DFT results

monoclinic Ti6CN5 (space group C2/m, monoclinic) | DFT-r2SCAN | shear modulus: 205 GPa | Young's modulus: 497 GPa
tetragonal InAgS2 | DFT-HSE06 | calculated least direct gap: 1.48 eV | calculated band gap with spin-orbit coupling: 1.47 eV; vs measured: band gap = 1.87 eV (tetragonal chalcopyrite), band gap = 1.9 eV (chalcopyrite, 298 K, low-temperature form)
tetragonal IrReHf2 (space group P4/mmm, tetragonal) | DFT-r2SCAN | density: 17.62 g/cm³ | cohesive energy: 7.64 eV/atom | states at Fermi level: 0.313 per eV per atom
magnetoplumbite-type Al12PbO19 | DFT-HSE06 | calculated least direct gap: 5.89 eV
rhombohedral CdK4As2 (space group R-3m, rhombohedral) | r2SCAN+rVV10 | shear modulus: 8 GPa | Young's modulus: 21 GPa
hexagonal Ta4Ag3S8 (space group P6_3mc, hexagonal) | DFT-r2SCAN | energy of formation: -0.95 eV/atom
rhombohedral Fe3Mn4MgLa7O24 (space group R3, rhombohedral) | DFT-HSE06 | density: 6.44 g/cm³ | energy above competing phases: 15 meV/atom
cubic Cs4GeTe4 (space group P-43n, cubic) | DFT-HSE06 | calculated band gap: 2.36 eV
CaPbAl4Si4O16 (space group P-3) | r2SCAN+rVV10 | volume: 13.2 Å³/atom
cubic InPdMg(1 1 0) surface (space group F-43m, cubic) | DFT-r2SCAN | surface energy: 0.91 J/m2
hexagonal GaFe4Ge (space group P-62m, hexagonal) | DFT-r2SCAN | largest atomic moment: 2.53 μB | magnetisation: 1.16 T | size of the spin polarisation at Fermi level: 17 % | lead of parallel spins over the best other order: 9.1 meV per magnetic atom
Cs2La2AsS2 (space group R-3m) | r2SCAN+rVV10 | barrier to sliding: 0.01 meV/Å² | barrier to sliding, at the harder gap if there are two: 0.01 meV/Å²
Cs11KMg2Ge16 (space group P21) | DFT-r2SCAN | energy of formation: -0.30 eV/atom
Sr10Al4Si6O (space group Immm) | DFT-r2SCAN | energy of formation: -0.72 eV/atom
Ti2RuBe (space group P4/mmm) | DFT-r2SCAN | energy of formation: -0.48 eV/atom
AlF3 (space group P4/nmm), (211) surface | DFT-r2SCAN | surface energy: 1.17 J/m2
tetragonal Ru4ZrHfSi2 (space group P4/mmm, tetragonal) | DFT-r2SCAN | bulk modulus: 241 GPa
tetragonal Cu2SrGeSe4 (space group I-42m, tetragonal) | r2SCANh | calculated band gap: 1.24 eV
Nb2CBi2 (space group P-3m1) | DFT-r2SCAN (remark: with spin-orbit coupling) | energy above competing phases: 54 meV/atom
orthorhombic Sn2YLuBaSe (space group Pmmn, orthorhombic) | DFT (LDA) | bulk modulus: 65 GPa
orthorhombic CrCuO4 (space group Cmcm, orthorhombic) | r2SCAN+U | density: 4.28 g/cm³ | energy above competing phases: 11 meV/atom
LiSrBiMoO6 (space group Pna21) | DFT-r2SCAN | electron self-trapping energy: 1.06 eV | depth of the self-trapped electron's level: 2.19 eV | self-trapping energy of an electron on a metal or metalloid: 1.06 eV
trigonal Sn2LiF9 (space group P-3c1, trigonal) | DD-r2SCANH with spin-orbit coupling | calculated band gap: 9.93 eV
rhombohedral Zn2P2S6 (space group R-3, rhombohedral) | DFT-HSE06 | calculated least direct gap: 3.55 eV
orthorhombic Be3CdSe4(1 2 0) surface (space group Pna2_1, orthorhombic) | r2SCAN+rVV10 | surface energy: 0.58 J/m2
Mg4Te3S (space group Pmm2) | r2SCAN+rVV10 | net moment: 0.00 μB/atom
HfNi12Zn3 (space group Im-3m) | DFT-r2SCAN | largest atomic moment: 0.42 μB | magnetisation: 0.27 T | size of the spin polarisation at Fermi level: 54 % | lead of parallel spins over the best other order: 24 meV per magnetic atom
PtZr2N2 (space group P-3m1) | DFT-r2SCAN | bulk modulus: 174 GPa
hexagonal Al2IrTa3 (space group P6/mmm, hexagonal) | DFT-r2SCAN | density: 13.30 g/cm³ | energy above competing phases: 200 meV/atom | cohesive energy: 6.73 eV/atom | states at Fermi level: 0.48 per eV per atom
tetragonal Nb4CrS4(1 0 0) surface (space group I4/m, tetragonal) | DFT-r2SCAN | work function: 3.90 eV
monoclinic Ni4ZnO5 (space group C2/m, monoclinic) | r2SCAN+U | net moment: 0.00 μB/atom
trigonal Cu4Mg5Ge (space group P321, trigonal) | DFT-r2SCAN | volume: 16.1 Å³/atom